* InGaZnO4 in the amorphous phase, O atom (bonded to 2 In and 1 Ga; 3.54 Å from the defect) at an O vacancy holding two H (charge 0; as one H on metal and a hydroxyl; the missing O was bonded to 3 In; nearest metals In at 2.0 Å, In at 2.1 Å, In at 2.3 Å, Zn at 3.0 Å and Zn at 3.2 Å): HSE06 on r2SCAN geometries (remark: such values missed their lab check; a learned potential made the glass; it may ionize in a larger cell; includes a lasting rearrangement of the glass) nuclear quadrupole coupling constant C_Q of ¹⁷O 5.22 MHz